* zinc blende ZnSe: r2SCAN + SOC thermoelectric power of the undoped crystal at 900 K with density-of-states scattering -966 μV/K